## Al2Cu3La [Cmmm]
r²SCAN results
calculated density: 6.30 g/cm^3
ΔE vs. competing phases: -6 meV/atom
atomization energy per atom: 4.20 eV atom⁻¹
Fermi-level density of states: 0.42 per eV per atom